CaGa2As2 in R-3m, (01-12) surface, ending in half a plane of Ca over Ga
functional: r2SCAN
perpendicular relaxation of the outermost calcium atoms away from the slab's central plane: -0.42 Å

(001) K$_2$H$_7$P$_3$O$_9$ surface in No. 2, outermost layer KO$_2$, subsurface K
functional: r2SCAN
perpendicular relaxation of the outermost potassium atoms away from the slab's central plane: -0.07 Å